Computed values

| crystal | case | theory | remark | result |
|---|---|---|---|---|
| reaction HCOOH* + O* → HCOO* + OH* on Mo(110) precovered with 10.7 O per nm² | 1.12 nm² cell | harmonic transition-state theory on rev-vdW-DF2 | this method missed its lab check on clean surfaces' barriers; the layer rearranges into a lower form than its reference; the layer has a lower arrangement that the search missed | log10 of the forward rate constant in s⁻¹ (200 °C, per site at unit coverages) 11.3; log10 of the forward rate constant in s⁻¹ (300 °C, per site at unit coverages) 11.7; log10 of the forward rate constant in s⁻¹ (400 °C, per site at unit coverages) 11.9 |
| step in which adsorbed CH2CCH2 and adsorbed O react to give adsorbed CH2CCH and adsorbed OH on Ir(211) | - | harmonic transition-state theory on r2SCAN+rVV10//rev-vdW-DF2 | the same calculation in rev-vdW-DF2 missed its lab check on barriers | log10 of the forward rate constant in s⁻¹ (200 °C, per site at unit coverages) -4.6; log10 of the forward rate constant in s⁻¹ (300 °C, per site at unit coverages) -1.4; log10 of the forward rate constant in s⁻¹ (400 °C, per site at unit coverages) 0.9; log10 of the backward rate constant in s⁻¹ (300 °C, per site at unit coverages) -4.7 |